At the r2SCAN on r2SCAN+rVV10 geometries level, a C atom (bonded to 2 O and C) of intact adsorbed acetic acid on hydroxylated m-HfO2(001) slab with 7.6 bridge-bonded OH per nm² of surface (adsorbate coverage of 0.95 per nm²) (remark: at best metastable, as a reacted form is lower) shows a net Bader charge of the carbon atom in the ground state of 1.61 e.
At the r2SCAN on r2SCAN+rVV10 geometries level, a C atom (in a molecule with no bond to the surface; bonded to 2 H, C and Si) of intact adsorbed Si(nPr)(OMe)3 on hydroxylated α-cristobalite SiO2(101) (single silanols, 4.9 OH/nm²) (adsorbate coverage of 0.61 per nm²) shows a net Bader charge of the carbon atom in the ground state of -0.74 e, a Bader charge on C in the core-hole state, including the charge of the hole of -1.41 e and a change in adsorbate Bader electron population from the ground state to the core-hole state (overestimates electron transfer) of 0.06.
At the r2SCAN on r2SCAN+rVV10 geometries level, a C atom (in C9H17N2Zr; bonded to 3 H and N; one of 4 alike) of the adsorbed product of the step N-H* + ZrCp(NMe2)3 → N-Zr(C5H5)(NMe2)2* + HNMe2 on AlN(10-10) slab with each top Al terminated by a single NH2 and each top N by a single H (adsorbate coverage of 1.08 per nm²) (remark: the product may have lower forms) shows a net Bader charge of the carbon atom in the ground state of 0.43 e, a Bader charge on C in the core-hole state, including the charge of the hole of -0.73 e, a change in adsorbate Bader electron population from the ground state to the core-hole state (overestimates electron transfer) of 0.14 and an initial-state C 1s CLS range over like atoms (max − min) of 0.32 eV.
According to r2SCAN on r2SCAN+rVV10 geometries, a C atom (bonded to O and Ru, and to 3 Co of the surface; one of 2 alike) of intact adsorbed tricarbonyl(1,3-cyclohexadiene)ruthenium on bare Co(0001) (coverage 1.19 per nm²) has a net Bader charge of the carbon atom in the ground state of 0.44 e, a Bader charge on C in the core-hole state, including the charge of the hole of -0.24 e, a local spin magnetic moment on C in the ground state of -0.07 Bohr magnetons, a local spin moment ms(C) with the core hole present of -0.12 Bohr magnetons, a change in adsorbate Bader electron population from the ground state to the core-hole state (overestimates electron transfer) of 1.09 and an initial-state C 1s CLS range over like atoms (max − min) of 0.10 eV.